Computed values

Task: estimate the PBEsol + Boltzmann transport result for RhAl(110) in the CsCl structure with 4.0 × 10^14 Cl atoms/cm², deposited at random and then annealed (averaged over 2 configurations, surface cell area 100 Å²) (remark: the same calculation in r2SCAN missed its lab check on pure metals; a wider cell would probably scatter more).
Answer: diffuseness 1 - p of electron scattering (share of drift momentum lost, 0 if specular) 0.381, added resistivity times thickness per surface of a thick film (averaged over current directions) 10.54 μΩ cm nm, added resistivity times thickness per surface of a thick film (current along [001]) 12.75 μΩ cm nm and added resistivity times thickness per surface of a thick film (current along [1-10]) 8.30 μΩ cm nm

Q: What does r²SCAN + Boltzmann transport give for fcc Cu(111) with one adsorbed H atom per cell (89 Å² surface cell) (remark: this method missed its lab check)?
A: The diffuseness 1 - p of electron scattering (share of drift momentum lost, 0 if specular) is 0.374, the added resistivity times thickness per surface of a thick film is 4.36 μΩ cm nm, the diffuse-scattering cross-section per defect is 15.5 Å² and the rise in resistivity times thickness over the clean surface's, scaled to one defect per nm² is 1.81 μΩ cm nm.

Task: estimate the r²SCAN + Boltzmann transport result for O-terminated fcc Rh(111) (ordered 1×1 adlayer, θ = 1 ML) ((1×1) surface cell) (remark: this method missed its lab check; the layer's order was imposed; the layer has no moiré or disorder to scatter from).
Answer: diffuseness 1 - p of electron scattering (share of drift momentum lost, 0 if specular) 0.518 and added resistivity times thickness per surface of a thick film 2.69 μΩ cm nm

Q: What does r²SCAN + Boltzmann transport give for CsCl-type IrAl(110) roughened by 0.25 monolayer of its own atoms on random lattice sites (mean of 2 samples, 101 Å² surface cell) (remark: this method missed its lab check on pure metals; a wider cell would probably scatter more)?
A: The diffuseness 1 - p of electron scattering (share of drift momentum lost, 0 if specular) is 0.477, the added resistivity times thickness per surface of a thick film (averaged over current directions) is 20.71 μΩ cm nm, the added resistivity times thickness per surface of a thick film (current along [001]) is 17.05 μΩ cm nm and the added resistivity times thickness per surface of a thick film (current along [1-10]) is 24.23 μΩ cm nm.

Task: estimate the PBEsol + Boltzmann transport result for hcp Ru(10-10) with 7.6 N atoms per nm², deposited at random and annealed (mean of 2 samples, cut with its top layer 0.78 Å above the next, 92 Å² surface cell) (remark: the same calculation in r2SCAN missed its lab check).
Answer: diffuseness 1 - p of electron scattering (share of drift momentum lost, 0 if specular) 0.740, added resistivity times thickness per surface of a thick film (averaged over current directions) 5.02 μΩ cm nm, added resistivity times thickness per surface of a thick film (current along [1-210]) 6.60 μΩ cm nm and added resistivity times thickness per surface of a thick film (current along [0001]) 3.43 μΩ cm nm

Q: What does PBEsol + Boltzmann transport give for the aluminum-terminated CsCl-type NiAl(100) surface after adsorption of one titanium atom per cell (surface cell area 131 Å²) (remark: the same calculation in r2SCAN missed its lab check on pure metals)?
A: The diffuseness 1 - p of electron scattering (share of drift momentum lost, 0 if specular) is 0.364, the added resistivity times thickness per surface of a thick film is 4.18 μΩ cm nm, the diffuse-scattering cross-section per defect is 44.8 Å² and the rise in resistivity times thickness over the clean surface's, scaled to one defect per nm² is 5.13 μΩ cm nm.

Q: What does r²SCAN + Boltzmann transport give for CsCl-type RuAl(110) roughened by a two-layer-high mound of about one monolayer of its own atoms (surface cell area 101 Å²) (remark: this method missed its lab check on pure metals)?
A: The diffuseness 1 - p of electron scattering (share of drift momentum lost, 0 if specular) is 0.807, the added resistivity times thickness per surface of a thick film (averaged over current directions) is 8.80 μΩ cm nm, the added resistivity times thickness per surface of a thick film (current along [001]) is 4.90 μΩ cm nm and the added resistivity times thickness per surface of a thick film (current along [1-10]) is 12.70 μΩ cm nm.

Q: What does r²SCAN + Boltzmann transport give for single C atom adsorbed on the fcc Ir(100) surface in each periodic cell (surface cell area 118 Å²) (remark: this method missed its lab check)?
A: The diffuseness 1 - p of electron scattering (share of drift momentum lost, 0 if specular) is 0.422, the added resistivity times thickness per surface of a thick film is 3.13 μΩ cm nm, the diffuse-scattering cross-section per defect is 18.3 Å² and the rise in resistivity times thickness over the clean surface's, scaled to one defect per nm² is 1.36 μΩ cm nm.

Q: What does r²SCAN + Boltzmann transport give for L12 Al3Li(111) under a thin melt-quenched SiO2 layer (surface cell of 111 Å², layer of 38 atoms/nm², ensemble average over 2 samples) (remark: this method missed its lab check on pure metals; a learned potential made the layer)?
A: The diffuseness 1 - p of electron scattering (share of drift momentum lost, 0 if specular) is 0.916 and the added resistivity times thickness per surface of a thick film is 13.26 μΩ cm nm.

Task: estimate the PBEsol + Boltzmann transport result for CsCl-structured RuAl(110) with a thin Si3N4 capping layer made by melt-quenching (surface cell of 101 Å², layer of 49 atoms/nm², ensemble average over 2 samples) (remark: the same calculation in r2SCAN missed its lab check on pure metals; a learned potential made the layer).
Answer: diffuseness 1 - p of electron scattering (share of drift momentum lost, 0 if specular) 0.772, added resistivity times thickness per surface of a thick film (averaged over current directions) 8.39 μΩ cm nm, added resistivity times thickness per surface of a thick film (current along [001]) 4.80 μΩ cm nm and added resistivity times thickness per surface of a thick film (current along [1-10]) 11.99 μΩ cm nm

Task: estimate the PBEsol + Boltzmann transport result for the clean, flat (100) facet of MnP-structured NiSi with Si termination (termination with the outermost layer 0.87 Å above the (Ni) layer beneath it, primitive surface unit cell) (remark: the same calculation in r2SCAN missed its lab check on pure metals).
Answer: diffuseness 1 - p of electron scattering (share of drift momentum lost, 0 if specular) 0.349, added resistivity times thickness per surface of a thick film (averaged over current directions) 8.12 μΩ cm nm, added resistivity times thickness per surface of a thick film (current along [010]) 10.38 μΩ cm nm, added resistivity times thickness per surface of a thick film (current along [001]) 5.89 μΩ cm nm, diffuseness 1 - p of electron scattering (share of drift momentum lost, 0 if specular) (before relaxation) 0.357 and added resistivity times thickness per surface of a thick film (if it were fully diffuse) 23.31 μΩ cm nm

Task: estimate the r²SCAN + Boltzmann transport result for fcc Al(111) roughened by a two-layer-high mound of about one monolayer of its own atoms (111 Å² surface cell) (remark: this method missed its lab check).
Answer: diffuseness 1 - p of electron scattering (share of drift momentum lost, 0 if specular) 1.002 and added resistivity times thickness per surface of a thick film 9.49 μΩ cm nm